When the Cl adatom on the stepped Ru(10-15) surface (1.0 × 10¹⁴ Cl atoms/cm², lowest-energy position) is calculated with rev-vdW-DF2, the height of the chlorine atom over the uppermost atoms of the pristine surface is 1.84 angstrom, the shortest d(Cl–Ru) is 2.39 angstrom and the Bader charge of the chlorine atom is -0.45 e.

When the band of the symmetric N-C stretch of CH3 bonded to N (mixed with the Si-O stretch of O bonded to two Hf and Si; the higher in wavenumber of 2 such; one mode per cell) at the reacting site after the step SiMe2(NMe2)2 → SiMe2(NMe2)* + NMe2* on adsorbate-free (-111) face of monoclinic-phase HfO<sub>2</sub> (simulation cell of 1.3 nm²) is calculated with rev-vdW-DF2 (remark: the product may have lower forms), the average length of the stretching bonds is 1.454 angstrom.

When selenium on the sulfur site in wurtzite cadmium sulphide (P6<sub>3</sub>mc, hexagonal) is calculated with HSE06, the only thermodynamically stable charge state is 0.00 e.

When the band of the C-C stretch of CH3 bonded to C (mixed with the N-C stretch of CH2 bonded to C and N; the lower in wavenumber of 2 such; 2 modes per cell) at the reacting site after the step Si-H* + Hf(NEtMe)4 → Si-Hf(NEtMe)3* + HNEtMe on H:Si<sub>0.5</sub>Ge<sub>0.5</sub>(100)-2×1 with both atoms of every dimer singly H-terminated (simulation cell of 1.2 nm²) is calculated with PBEsol (remark: not checked against measurements; one random arrangement of the alloy; the product may have lower forms), the surface-normal component of the infrared intensity per cell is 3.6 km/mol.

When bulk Ge (Fd-3m) containing Mg_Ge defects at a site fraction of 1.56% (6.8×10²⁰ cm⁻³) (regularly spaced neutral dopants, constrained to the pristine r2SCAN cell, no SO coupling, CBM assigned to the L point) is calculated with r2SCAN (remark: not checked against measurements), the Fermi level position below the VBM in a rigid-band model of the undoped host with the same number of holes is 0.495 eV and the density of states at E<sub>F</sub> with the host bands unperturbed and E<sub>F</sub> shifted to give the same hole concentration is 4.8e+21 per eV per cm³.

When Y/Nb co-substituted HfO<sub>2</sub> (monoclinic, P21/c) with cation fractions of 6.25% and 6.25%, respectively (epitaxially strained to the (001) plane of the polar phase at +2% biaxial strain, in its own lowest-energy orientation, single Hf<sub>28</sub>Y<sub>2</sub>Nb<sub>2</sub>O<sub>64</sub> SQS) is calculated with HSE06 on r2SCAN+rVV10 geometries (remark: not checked against measurements), the energy of the highest filled state with respect to the polar Pca2_1 film's, with the anions as the alignment reference is 0.08 eV and the conduction band edge relative to that of the polar Pca21 film, with levels aligned at the anions is -0.08 eV.

We ran rev-vdW-DF2 on the sublimation 1/2 Ti2(dmae)4(C2H4O2)2(s) → TiC10H24N2O4(g) (C2H4O2 has SMILES [O-]CC[O-]) (molecular solid, P-1, 1 f.u. per primitive cell) (remark: this method missed its lab check on differences between like compounds) and found that its zero-point energy difference (gas − solid) is -1.8 kJ mol⁻¹.

When the reaction HCOOH* → CHOH* + O* on Mo(110) precovered with 3.6 PF3 per nm² (1.12 nm² cell) is calculated with harmonic transition-state theory on rev-vdW-DF2 (remark: this method missed its lab check on clean surfaces' barriers), the base-10 logarithm of the forward reaction rate constant in s⁻¹ at 200 °C is 9.5, the base-10 logarithm of the forward reaction rate constant in s⁻¹ at 300 °C is 10.2, the base-10 logarithm of the forward reaction rate constant in s⁻¹ at 400 °C is 10.7 and the log₁₀(k_−1/s⁻¹), reverse step, per site with θ = 1 for each reacting adsorbate, T = 300 °C is -1.4.

We ran r2SCAN with semicore states on a Zn atom (bonded to 3 O at 1.88 to 1.99 Å) in amorphous In-Ga-Zn oxide (In:Ga:Zn = 2:1:3) (defect-free, quenched sample 3) (remark: such values missed their lab check; a learned potential made the glass) and found that its ⁶⁷Zn quadrupole coupling constant (C_Q) is 51.8 MHz.

When phosphorus trapped by the vanadium vacancy in hexagonal vanadium disilicide (VSi<sub>2</sub>) (P6<sub>2</sub>22, hexagonal) (P coordinated by 8 Si and 4 V, one Si atom displaced from its own site onto the V sublattice) is calculated with PBEsol on rescaled r2SCAN geometries (remark: not checked against measurements), the ZPE-uncorrected E<sub>bind</sub>(P_i–vacancy) with attraction taken as positive is 3.29 eV and the P–vacancy binding energy (relative to interstitial P, positive for attraction, with r2SCAN ZPE correction) is 3.31 eV.

When an O atom (bonded to 3 Ga; 3.93 Å from the defect) at interstitial H (charge -1; as a hydroxyl; nearest metals Ga at 2.6 Å, In at 2.7 Å, Ga at 2.8 Å, Ga at 2.9 Å and Ga at 3.2 Å) in amorphous indium gallium oxide with an atomic In:Ga ratio of 1:5 is calculated with r2SCAN (remark: such values missed their lab check; a learned potential made the glass; metals trap two of the electrons, and in HSE06 such forms are almost never as stable as charge +1; includes a lasting rearrangement of the glass), the C_Q (e²qQ/h) of ¹⁷O is 5.65 MHz and the quadrupolar asymmetry is 0.38.

We ran HSE06-D3(BJ) on r2SCAN+rVV10 geometries on a bilayer of GaSe-type GaInS2 (S-Ga-In-S from the bottom) on SnS2 in AbC CbbC stacking (bottom-up stacking notation, uppercase anions, strained into a commensurate 1×1 cell) (remark: not checked against measurements; sensitive to the layer spacing, which this method didn't relax) and found that its energy relative to AbC AccA stacking is 105.03 meV per unit cell.